Calculated properties

## am-InGaZnO4, O atom (bonded to 2 In and 1 Ga; 2.94 Å from the defect) at an O vacancy (charge 0; the missing O was bonded to 1 In and 3 Zn; nearest metals Zn at 1.6 Å, Zn at 1.8 Å, In at 1.9 Å, Zn at 2.5 Å and Ga at 3.3 Å)
r²SCAN results
remark: not checked against measurements; a learned potential made the glass; with the core hole its sign may differ
O 1s BE shift (initial state only) vs. mean O BE of the defect-free film: -0.52 eV
initial-state O 1s core-level binding energy shift relative to the same atom in the defect-free structure: 0.04 eV

## amorphous indium-zinc oxide (1:5 In:Zn), O atom (bonded to 1 In and 4 Zn; 2.95 Å from the defect) at interstitial H (charge -1; as a hydroxyl; nearest metals Zn at 2.3 Å, Zn at 2.3 Å, In at 2.5 Å, Zn at 2.6 Å and Zn at 2.6 Å)
r²SCAN results
remark: not checked against measurements; a learned potential made the glass; it may ionize in a larger cell; metals trap two of the electrons, and in HSE06 such forms are almost never as stable as charge +1; includes a lasting rearrangement of the glass; without the cell's charged background, about 0.2 eV higher per unit of positive charge; with the core hole its sign may differ
O 1s BE shift (initial state only) vs. mean O BE of the defect-free film: -0.10 eV
initial-state O 1s core-level binding energy shift relative to the same atom in the defect-free structure: -0.17 eV

## amorphous Ga2O3, O atom (bonded to 3 Ga; 3.45 Å from the defect) at interstitial H (charge +1; as a hydroxyl; nearest metals Ga at 2.4 Å, Ga at 2.5 Å, Ga at 2.6 Å, Ga at 2.6 Å and Ga at 2.7 Å)
r²SCAN results
remark: not checked against measurements; a learned potential made the glass; without the cell's charged background, about 0.2 eV higher per unit of positive charge; with the core hole its sign may differ
O 1s BE shift (initial state only) vs. mean O BE of the defect-free film: 0.29 eV
initial-state O 1s core-level binding energy shift relative to the same atom in the defect-free structure: 0.09 eV

## amorphous In-Ga-Zn oxide (In:Ga:Zn = 1:3:2), O atom (bonded to 2 Ga and 2 Zn; 3.80 Å from the defect) at interstitial H (charge -1; as H on metal; nearest metals In at 1.8 Å, Zn at 2.2 Å, Zn at 2.9 Å, Zn at 2.9 Å and Ga at 3.1 Å)
r²SCAN results
remark: not checked against measurements; a learned potential made the glass; usually not the lowest form at this charge; includes a lasting rearrangement of the glass; without the cell's charged background, about 0.2 eV higher per unit of positive charge; with the core hole its sign may differ
O 1s BE shift (initial state only) vs. mean O BE of the defect-free film: 0.48 eV
initial-state O 1s core-level binding energy shift relative to the same atom in the defect-free structure: -0.14 eV